{"compound": "Cd2GaNa", "space_group": "F-43m, no. 216", "method": "PBE+D3+SOC", "remark": "doubtful: the cell and its end members may not have kept one structure", "enthalpy of mixing ΔH_mix from the Fm-3m end members NaCd3 and NaGa3 [meV per atom]": -0.080}